First-principles data

Formula; Method; Remark; Energy of the substitutional Al above the most stable state of Al there [eV]; Energy of the pair of substitutional Al and a vacancy on Cu sites above the most stable state of Al there [eV]; Energy of the Al interstitial or interstitialcy above the most stable state of Al there [eV]
intergranular diffusion of Al along the Σ9 (114)[11̄0] symmetric tilt boundary in fcc Cu; r2SCAN meta-GGA; this method missed its lab check; 0.00; 0.86; 1.76